First-principles data

crystal, space group, case, functional, Ru magnetic moment [Bohr magnetons]
CuAl₂, I4/mcm, "copper-site ruthenium (Ru_{Cu}), theta phase, supercell of 96 atoms when defect-free", r2SCAN, 0.00